Computed values

| Crystal | Space group | Case | Theory | Remark | Result |
|---|---|---|---|---|---|
| rhombohedral Mo₂ZnC (molybdenum zinc carbide) | R3̄m | on the lattice of Cr2ZnC | mBEEF | - | density of states within about 0.2 eV of the Fermi level 0.541 states/eV per atom; mean Fermi velocity 4.736 10⁵ m/s |
| CSe2 | P42/mnm | at 1 GPa | r²SCAN+D4 | - | theoretical band gap 2.08 eV |
| monoclinic intermetallic Co₂Ag₃Al₂ | C2/m | - | WC | doubtful: it includes the strain energy of another functional's geometry | formation energy -0.01 eV/atom |
| monoclinic ordered Rb₀.₄Na₀.₆Br | C2/m | -1% uniaxial strain along [001] | HSE06 | - | theoretical band gap 5.15 eV |
| rhombohedral cadmium carbodiimide (CdCN₂) | R3̄m | -2.4% biaxial strain in the (0001) plane, other dimensions held | vdW-DF-cx | - | energy relative to the unstrained cell 8.960 meV/atom; mean in-plane stress, positive in tension -4.767 GPa |
| Ni4InSn2Sb | Pmm2 | on the lattice of Au4InSn2Sb | HSE06 | - | theoretical band gap 0.00 eV |
| In3P2As | I-4m2 | - | PBEsol | without LO-TO splitting | highest zone-center phonon 315 cm-1 |
| Zr2Ta2C3 | C2/m | at 4.5 GPa | r2SCAN | - | density of states within about 0.2 eV of the Fermi level 0.276 states/eV per atom |